{"compound": "In2GaAlO6", "space_group": "P-6m2", "system": "biaxially strained by +0.5% in the (0001) plane", "method": "GGA-PBE", "remark": "without LO-TO splitting", "highest zone-center phonon [cm-1]": 698}